Computed values

crystal & space group & system & theory & remark & result \\
\hline
Ba2YTaO6 & No. 123 & - & MACE-MPA-0 (machine-learned potential) & - & minimum optical phonon frequency ω_min at the Γ point (imaginary modes negative) -232.5 cm⁻¹ \\
Ba2Au2Sn & No. 15 & - & DFT-PBEsol & - & minimum optical phonon frequency ω_min at the Γ point (imaginary modes negative) 39.34 cm⁻¹ \\
Ti3SiGe & No. 63 & - & DFT-HSE06 & - & minimum optical phonon frequency ω_min at the Γ point (imaginary modes negative) 76.07 cm⁻¹ \\
TiMnCoPt & Pmmm & - & MACE-MPA-0 (machine-learned potential) & - & minimum optical phonon frequency ω_min at the Γ point (imaginary modes negative) 135.4 cm⁻¹ \\
ZrRuCuAl & No. 216 & - & MACE-MPA-0 (machine-learned potential) & - & minimum optical phonon frequency ω_min at the Γ point (imaginary modes negative) 117.9 cm⁻¹ \\
CeIr2P2 & I4/mmm & - & PET-OMat-S (machine-learned potential) & - & minimum optical phonon frequency ω_min at the Γ point (imaginary modes negative) 79.05 cm⁻¹ \\
Cu3PS4 & No. 215 & - & vdW-DF-cx & - & minimum optical phonon frequency ω_min at the Γ point (imaginary modes negative) 50.53 cm⁻¹ \\
Ca2LaLuCu2Se6 & No. 6 & - & SevenNet-l3i5 (machine-learned potential) & - & minimum optical phonon frequency ω_min at the Γ point (imaginary modes negative) 42.27 cm⁻¹ \\
AuInSTe & No. 160 & - & DFT-HSE06 & - & minimum optical phonon frequency ω_min at the Γ point (imaginary modes negative) 31.02 cm⁻¹ \\
MnReB8 & No. 10 & - & PET-OMat-S (machine-learned potential) & - & minimum optical phonon frequency ω_min at the Γ point (imaginary modes negative) 219.4 cm⁻¹ \\
RuPtNi4 & No. 12 & - & MACE-MPA-0 (machine-learned potential) & - & minimum optical phonon frequency ω_min at the Γ point (imaginary modes negative) 111.6 cm⁻¹ \\
AlNb2Mo & Fm-3m & - & DFT-PBEsol & - & minimum optical phonon frequency ω_min at the Γ point (imaginary modes negative) 122.7 cm⁻¹ \\
Pb2ZnSnS4 & No. 166 & - & DFT-PBEsol & - & minimum optical phonon frequency ω_min at the Γ point (imaginary modes negative) 29.40 cm⁻¹ \\
ZrTa3C2 & No. 12 & - & PET-MAD-S 1.6 (machine-learned potential) & - & minimum optical phonon frequency ω_min at the Γ point (imaginary modes negative) 107.6 cm⁻¹ \\
SrAuCdGe2 & I-4m2 & - & MACE-MPA-0 (machine-learned potential) & - & minimum optical phonon frequency ω_min at the Γ point (imaginary modes negative) 31.51 cm⁻¹ \\
cubic antiperovskite Ba3SnO & - & -1.5% uniaxial strain along [001] & WC & - & minimum optical phonon frequency ω_min at the Γ point (imaginary modes negative) 42.17 cm⁻¹ \\
AlInCr2O8 & No. 164 & - & SevenNet-l3i5 (machine-learned potential) & - & minimum optical phonon frequency ω_min at the Γ point (imaginary modes negative) -71.53 cm⁻¹ \\
LaFeGa5 & No. 123 & - & DFT-PBEsol & not the ground state; doubtful & minimum optical phonon frequency ω_min at the Γ point (imaginary modes negative) 56.99 cm⁻¹ \\
FePdNi6 & No. 123 & - & DFT-PBEsol & - & minimum optical phonon frequency ω_min at the Γ point (imaginary modes negative) 139.5 cm⁻¹ \\
Mg4S2I3Br & No. 8 & - & r2SCAN+D3(BJ)-ATM & - & minimum optical phonon frequency ω_min at the Γ point (imaginary modes negative) 51.19 cm⁻¹; relative permittivity εr (electronic contribution, averaged over directions) 4.161; static refractive index n(0) averaged over directions 2.040 \\
TaNi6Sb & No. 123 & - & DFT-PBEsol & - & minimum optical phonon frequency ω_min at the Γ point (imaginary modes negative) 108.5 cm⁻¹ \\
SrCa2WN4 & No. 31 & - & PET-MAD-S 1.6 (machine-learned potential) & - & minimum optical phonon frequency ω_min at the Γ point (imaginary modes negative) 80.14 cm⁻¹ \\
MoPd8 & No. 139 & - & MEAM (force field) & - & minimum optical phonon frequency ω_min at the Γ point (imaginary modes negative) 107.4 cm⁻¹ \\
Fe7Pt9 & No. 139 & - & EAM (force field) & not the ground state; doubtful: it relaxed to a cell whose proportions differ from the given one's by over 8% & minimum optical phonon frequency ω_min at the Γ point (imaginary modes negative) 56.74 cm⁻¹ \\